DFT results

crystal	space group	functional	result
ZnAuPtMn	P4mm	DFT (r2SCAN)	average Bader volume of Mn 10.8 Å^3; average Bader volume of Pt 19.1 Å^3; average Bader volume of Au 19.9 Å^3; average Bader volume of Zn 11.0 Å^3
Dy4Ba3O9	R32	DFT (r2SCAN)	Pugh ratio (K/G) 2.20; vl 4.97 km s⁻¹; transverse speed of sound 2.64 km s⁻¹; average sound speed v_avg 2.95 km s⁻¹; Debye characteristic temperature 342 K; κL,min 0.86 W m⁻¹ K⁻¹
KZnSb	P-6m2	r2SCAN+rVV10	bulk modulus B0 30 GPa
GaInMg	Amm2	DFT (r2SCAN)	average Bader volume of Mg 7.4 Å^3; average Bader volume of In 29.3 Å^3; average Bader volume of Ga 26.3 Å^3